Computed values

amorphous InGaZnO₄ with a low mass density of 4.75 g cm⁻³, Zn atom (bonded to 4 O; 3.38 Å from the defect) at an O vacancy holding one H (charge -1; as H on metal; the missing O was bonded to 1 In, 2 Ga and 1 Zn; nearest metals Ga at 1.9 Å, Ga at 2.2 Å, In at 2.3 Å, Ga at 2.9 Å and Zn at 3.0 Å)
functional: LAK on r²SCAN geometries
remark: such values missed their lab check; a learned potential made the glass; metals trap two of the electrons, and in HSE06 such forms are almost never as stable as charge +1
⁶⁷Zn NMR quadrupolar coupling parameter C_Q: 18.5 MHz